crystal & symmetry & method & volume per atom [A^3/atom] \\
\hline
ZnKRbSe & F-43m & DFT-PBEsol & 31.4 \\